Computed values

Q: What does r2SCAN give for Al₅C₃N (P6₃/mmc)?
A: The magnetization M is 0.00 μB/atom.